DFT results

PET-OMat-S (machine-learned potential) gives Zn2Ge2AsSb3 [C2, #5] a bulk elastic modulus of 46 GPa.
PET-OMAD-S (machine-learned potential) gives a neutral copper antisite on the silicon site in CuBa2GeSi2 [Fmmm, #69] (supercell size: 24 atoms, reference: pure elements) a ΔE_f of 1.29 eV.
r²SCAN gives a neutral titanium antisite on the platinum site in PtTi [P4/mmm, #123] (32-atom supercell) a mean density of states in a window of roughly ±0.4 eV centred on E_F of 0.953 states/eV per atom.
LAK gives iodine incorporated on the selenium sublattice (next to 1 Sb and 2 Y) in YK2SbSe4 [P2/m, #10] (site fraction 1/16) (remark: doubtful: it includes the strain energy of another functional's geometry) a ΔE_sub of 1.01 eV.
LDA predicts that a neutral tin antisite on the germanium site (site 1 of 2) in ordered Y4Ge2.5Sn0.5 [I-4, #82] (supercell size: 28 atoms, reference: pure elements) (remark: doubtful: it includes the strain energy of another functional's geometry) has a ΔE_f of 0.13 eV.
optB88-vdW gives In3HgZn2Ba6 [Immm, #71] (remark: doubtful: it includes the strain energy of another functional's geometry) an excess enthalpy over a mechanical mixture of Fm-3m Ba2ZnIn and Fm-3m Ba2HgIn of 0.032 meV atom⁻¹.
SCAN+rVV10 gives niobium incorporated on the scandium sublattice in scheelite scandium vanadate (site fraction 1/8) a net μ_spin per cell of 2 μ_B and a maximum local spin moment of 0.911 μ_B.
B3PW91 gives As substituting for O (next to 1 Fe) in Sr4FeSbO8 [Cmmm] (1 in 16) (remark: not the ground state) a calculated widest DOS gap near the Fermi level E_F of 1.727 eV, a calculated gap between the highest occupied and lowest unoccupied levels of 1.727 eV, a net μ_spin per cell of 9 μ_B and a maximum local spin moment of 4.126 μ_B.
r2SCAN+D3(BJ)-ATM gives the ZnCaO2(001) surface [Pnma, #62] (thickness t = 5.3 Å) a conduction band minimum below the vacuum level of 2.97 eV.
BEEF-vdW gives the (100) surface of Be4B [P4/nmm] (8.3 Å film) a surface energy γ of 2.23 J m⁻².
OFR2 gives a neutral silver antisite on the gold site (site 1 of 2) in AgAu5Ba8 [I-4, #82] (supercell size: 28 atoms, reference: pure elements) (remark: doubtful: it includes the strain energy of another functional's geometry) a ΔE_f of 1.06 eV.
PBEsol predicts that the HgMnRb2Cl6(10-10) surface [R-3, #148] (thickness t = 8.4 Å) (remark: not the ground state) has a conduction band minimum below the vacuum level of 3.86 eV.
r²SCAN predicts that the RhLaSi2(100) surface [P2_1/m, #11] (thickness t = 8.8 Å) has a surface energy γ of 1.30 J m⁻².
PBEsol gives cadmium incorporated on the tungsten sublattice in AlWO4 [Cmmm, #65] (site fraction 1/4) a mean density of states in a window of roughly ±0.4 eV centred on E_F of 0.007 states/eV per atom.
r²SCAN predicts that Ti6BSb2 [P-62m, #189] has a lattice parameter along the a axis of 7.012 Å, a c-axis length of 3.534 Å, a mass density of 5.976 g/cc, an average nearest-neighbor distance ⟨d_NN⟩ of 2.550 Å and a mean bond length at the Ti site for 2-fold coordination of 2.545 Å.
PET-MAD-S 1.6 (machine-learned potential) predicts that IrRhZnSi [F-43m] has a G_VRH of 85.81 GPa, an isotropic Young's modulus in the Voigt–Reuss–Hill (VRH) scheme of 228.7 GPa, an elastic modulus C11 of 328.6 GPa, an elastic modulus C12 of 176.8 GPa, an elastic modulus C44 of 93.13 GPa and an isotropic Poisson ratio (VRH) of 0.332.
PBEsol gives HfFeMnSi2 [I-4m2, #119] an elastic modulus C13 of 138.0 GPa, an elastic modulus C33 of 291.5 GPa, an elastic modulus C44 of 98.00 GPa, a maximum local spin moment of 1.906 μ_B, an isotropic Poisson ratio (VRH) of 0.305 and an aggregate compressional wave velocity V_P of 6.003 km/s.
HSE06 predicts that copper incorporated on the antimony sublattice in rhombohedral antimony(III) telluride [R-3m, #166] (doped with 25% copper) has a calculated gap between the highest occupied and lowest unoccupied levels of 0.000 eV.
r²SCAN predicts that a neutral iodine monovacancy (site 2 of 4) in AlTlI4 [P2_1/c, #14] (24-atom supercell) has an average displacement of first-nearest-neighbor atoms away from the defect site of -0.259 Å and a maximum displacement of a host atom from its unrelaxed position of 0.581 Å.
HSE06 predicts that Hf2CrIr [P4/mmm] has an average volume per atom of 17.2 A^3/atom.
r2SCAN+D3(BJ)-ATM predicts that a nanosheet of InGeS3 [P-31m, #162] (N = 2 layers) has a cleaving energy of 0.22 J m⁻².
rVV10 gives a nanosheet of TaTe2 (tantalum ditelluride) [P-6m2, #187] (N = 2 layers) a workfunction of 5.09 eV.
LDA gives selenium incorporated on the tellurium sublattice (site 2 of 3) in Sc3SiTe2 [C2/m, #12] (site fraction 1/12) (remark: doubtful: it includes the strain energy of another functional's geometry) a ΔE_sub of -0.75 eV.
HSE06 gives Ag3K3Sb2 [R-3m, #166] a lattice parameter along the a axis of 6.239 Å, a c-axis length of 22.85 Å, a mass density of 4.428 g/cc, an average nearest-neighbor distance ⟨d_NN⟩ of 3.088 Å and a mean bond length at the Sb site for 3-fold coordination of 2.721 Å.
LDA predicts that the (10-10) surface of MgLaCu [P-62m] (19.8 Å film) (remark: doubtful: it includes the strain energy of another functional's geometry) has a surface energy γ of 1.15 J m⁻².
r²SCAN predicts that LuTaO4 [I41/a] has a directionally averaged hole effective mass (harmonic mean) of 2.018 m_0 and an optical transition energy (median) of 9.269 eV.
MACE-MPA-0 (machine-learned potential) predicts that Cu3Pd [P6_3/mmc, #194] has a heat of formation of -0.10 eV/atom.
r²SCAN predicts that barium incorporated on the rubidium sublattice in PdKRbBr4 [Pmmm, #47] (site fraction 1/8) has a ΔE_sub of -2.09 eV.
r²SCAN gives Al2TaTiC4 [C2/m, #12] a minimum distance between any two atoms of 2.134 Å.
r²SCAN gives AlCu2Pt [I-4m2, #119] a calculated electronic band gap of 0.00 eV.
r²SCAN predicts that the Sn2Ni4Ca(101) surface [I4/mcm, #140] (thickness t = 13.6 Å) has a mean density of states in a window of roughly ±0.2 eV centred on E_F of 0.625 states/eV per atom.
PBEsol predicts that the HgSbTeI(010) surface [Cm, #8] (thickness t = 8.5 Å) has a conduction band minimum below the vacuum level of 4.34 eV.